Simulation summary

crystal & space group & case & method & remark & result & observed \\
\hline
AlAg2SrSb & No. 107 & lanthanum dopant on a strontium site, 1 in 5 & r²SCAN & - & N(E) within ~0.4 eV of EF 0.265 states/eV per atom & - \\
gamma-Nb4N3 & No. 139 & - & PET-OMat-S (machine-learned potential) & - & E_f -0.94 eV/atom & - \\
GaIn2As2Sb & No. 156 & neutral indium vacancy (next to 4 As), 24-atom cell, from the pure elements & PBE+D3(BJ) & - & defect formation enthalpy ΔHf 2.65 eV & - \\
TiZr2Si3O12 & No. 3 & - & rigid-ion Morse (force field) & - & Hill-averaged shear modulus GH 16.04 GPa; Hill Young's modulus EH 42.58 GPa; maximum zone-centre vibrational frequency of the computational cell 1032 cm^-1 & - \\
ZnSiN2 & No. 156 & - & GGA-PBEsol & doubtful & static εr 10.6 & - \\
Pt4S2SbSe5 & No. 156 & far pair & GGA-PBE & doubtful: it includes the strain energy of another functional's geometry & pairwise interaction energy ΔE_int (positive = repulsive) -0.149 eV & - \\
Sn3Ge3H2 & - & sheet, with Br for the outermost H & r²SCAN & - & WF 5.55 eV & - \\
GdSc2InO6 & P-3m1 & - & GGA-PBE & - & cell volume per atom 12.4 Å3/atom & - \\
Ga2Ta3Sc3N2 & No. 38 & - & GGA-PBEsol & - & E_f -0.96 eV/atom & - \\
Al3MgSi8 & No. 166 & - & GGA-PBEsol & - & crystallographic density Dx 2.585 g cm⁻³; mean distance to the closest neighbouring atom 2.501 angstrom; a-axis lattice constant 7.307 angstrom; lattice constant c 13.75 angstrom; average distance between Mg and its 8 nearest neighbours 2.775 angstrom; average distance between Al and its 8 nearest neighbours 2.750 angstrom & - \\
SnPbSe2Te & No. 160 & - & r2SCAN+rVV10+SOC & - & N(E) within ~0.2 eV of EF 0.314 states/eV per atom & - \\
zinc-blende SnGe & - & - & PW91 & - & cell volume per atom 29.8 Å3/atom & - \\
GaAl2P3 & No. 156 & tin dopant on an aluminum site (site 2 of 2), 1 in 8 & GGA-PBE & doubtful & cell spin magnetic moment 0.301 μB; maximum local spin moment 0.040 μB & - \\
pyrite-type PdAs2(001) & - & 9.1 Å film & GGA-PBE & - & N(E) within ~0.2 eV of EF 0.464 states/eV per atom & - \\
CsCl-type RbI(110) & No. 221 & 9.2 Å film & HSE & - & electron affinity χ 1.48 eV & RbI (Fm-3m): electron affinity 1.1 eV \\
θ-Al2O3(110) & No. 12 & 8.6 Å film & GGA-PBE & - & mean distance to the closest neighbouring atom 1.779 angstrom; geometric slab thickness excluding atomic radii 7.907 angstrom; shortest interatomic distance 1.738 angstrom & - \\
Sn(0001) & No. 194 & 15.1 Å film, hydrogen-capped & GGA-PBE & doubtful & N(E) within ~0.2 eV of EF 0.024 states/eV per atom & - \\
KAlSeTe & Fmmm & - & DFT-LDA & - & computed max. energy gap near EF 2.099 eV; computed highest occupied to lowest unoccupied eigenvalue gap 2.099 eV & - \\
GeBiSbTe4 & P21/m & sheet, 2 layers & rev-vdW-DF2 & - & mean distance to the closest neighbouring atom 2.980 angstrom; geometric thickness (center to center of the outermost atoms) 24.80 angstrom; mean interlayer d-spacing 13.81 angstrom & - \\
Ni3Sn & Pmmn & (100) surface, 4.3 Å film & r²SCAN & - & N(E) within ~0.2 eV of EF 1.495 states/eV per atom & - \\
tetradymite-type Sb2SeTe2 & - & phosphorus dopant on a tellurium site, under +2% of biaxial strain in the (0001) plane, 12.5% P & DFT-LDA & - & computed highest occupied to lowest unoccupied eigenvalue gap 0.000 eV & - \\
CoRuTa2(110) & No. 123 & 8.5 Å film & r²SCAN & doubtful: it includes the strain energy of another functional's geometry & γ_surf 2.80 J/m^2 & - \\
Zr3Si3N8 & No. 146 & germanium dopant on a nitrogen site (next to 3 Zr), 1 in 16 & B3LYP & - & computed highest occupied to lowest unoccupied eigenvalue gap 1.065 eV; cell spin magnetic moment 1 μB; maximum local spin moment 0.116 μB & - \\
SnGeSb4Se8 & No. 12 & - & PET-MAD-S 1.6 (machine-learned potential) & doubtful: it includes the strain energy of another functional's geometry & E_f -0.25 eV/atom & - \\
BaFe2PAs & I4mm & (100) surface, 5.8 Å film & GGA-PBE & doubtful & γ_surf 1.37 J/m^2 & - \\
TaTiSi2(11-20) & No. 187 & 5.8 Å film & GGA-PBEsol & - & N(E) within ~0.2 eV of EF 0.777 states/eV per atom & - \\
AlGaO3 & No. 8 & - & GGA-PBEsol & - & cell volume per atom 10.0 Å3/atom & - \\
ZnHgTe2(11-20) & No. 160 & 4.4 Å film & GGA-PBEsol & - & γ_surf 0.19 J/m^2 & - \\
Cu2O & Pn-3m & Co substituting for Cu, 1 in 16 & PBE+U & - & cell spin magnetic moment 2.001 μB; maximum local spin moment 2.089 μB & - \\
SnSiC2 & No. 8 & - & GGA-PBE & - & cell volume per atom 13.2 Å3/atom & - \\
nickeline (NiAs) & - & (11-20)-oriented surface, 3.6 Å film & GGA-PBEsol & - & WF 4.67 eV & - \\
Ge3Si7 & No. 8 & neutral germanium-on-silicon antisite defect (site 7 of 7), 30-atom cell & GGA-PBE & - & average displacement of first-nearest-neighbor atoms away from the defect site 0.044 angstrom; largest host-atom relaxation distance 0.044 angstrom & - \\